First-principles data

Compound  Symmetry  System  Functional  1D u_rms(Sb) at 298 K (r2SCAN+rVV10) [Å]
TcRhSb2  Pmn2_1  element: Sb  r2SCAN+rVV10, harmonic  0.063
Th3Ni3Sb4  I-43d  element: Sb  r2SCAN+rVV10, harmonic  0.069
Zr3Ni3Sb4  I-43d  element: Sb  r2SCAN+rVV10, harmonic  0.068
BaOs2Sb2  I4/mmm  element: Sb  r2SCAN+rVV10, harmonic  0.093
Sb2TeI2O15  R3c  element: Sb  r2SCAN+rVV10, harmonic  0.052
OsSb2Te  P2_1/c  element: Sb  r2SCAN+rVV10, harmonic  0.069
BaRh2Sb2  I4/mmm  element: Sb  r2SCAN+rVV10, harmonic  0.099